First-principles data

* intermetallic ScPtPd$_2$ in P4/mmm, external pressure of 5 GPa: PBEsol volume per atom 15 Å3/atom